Calculated properties

Mo5Be2B4 (space group Cmmm); r²SCAN; density: 8.01 g/cm³; energy above competing phases: 30 meV/atom; cohesive energy: 5.94 eV/atom; states at Fermi level: 0.34 per eV per atom
RbAuBr3 (space group C2/m); r2SCAN+rVV10; density: 5.33 g/cm³; energy above competing phases: -6 meV/atom; cohesive energy: 2.78 eV/atom
CsPtTl (space group F-43m); PBE; density: 7.95 g/cm³; energy above competing phases: 116 meV/atom; cohesive energy: 2.73 eV/atom; states at Fermi level: 0.56 per eV per atom
BiSbO3 (space group R3m); PBE; density: 6.64 g/cm³; energy above competing phases: 27 meV/atom; cohesive energy: 4.13 eV/atom
SmZn (space group Pm-3m); PBE; density: 7.45 g/cm³; energy above competing phases: -31 meV/atom; states at Fermi level: 1.19 per eV per atom
Lu12Ni2Sn3 (space group I4/mmm); r²SCAN; density: 9.98 g/cm³; energy above competing phases: 54 meV/atom; cohesive energy: 4.59 eV/atom; states at Fermi level: 0.49 per eV per atom
NiBO3 (space group R-3); r2SCAN+rVV10; density: 4.79 g/cm³; energy above competing phases: 28 meV/atom; cohesive energy: 5.78 eV/atom
VSi2O6 (space group C2/m); r2SCAN+rVV10; density: 3.11 g/cm³; energy above competing phases: 46 meV/atom; cohesive energy: 6.40 eV/atom